First-principles data

Within r2SCAN+rVV10, As4Ba2Be2Ce (C2/m, #12) is found to have a Ba 5p orbital occupancy per atom of 6.0, a VBM-referenced center of mass of the occupied Ba 5p partial DOS of -13.34 eV, a Ce 5d orbital occupancy per atom of 2.3, a Ce 4f orbital occupancy per atom of 1.0, a VBM-referenced center of mass of the occupied Ce 4f partial DOS of -0.66 eV and an As 4s orbital occupancy per atom of 1.5.

Within r²SCAN, GeYZn (P63/mmc, #194) is found to have a Ge 4p orbital occupancy per atom of 3.6 and an occupied Ge 4p band center relative to the Fermi level of -2.87 eV.